DFT results

Calculations on Ca1 Mg2 Sn2 Sr1 in P$\bar{3}$m1, no. 164 with r2SCAN meta-GGA yield a mean interband ε2 from 800 to 2500 nm of 5.3.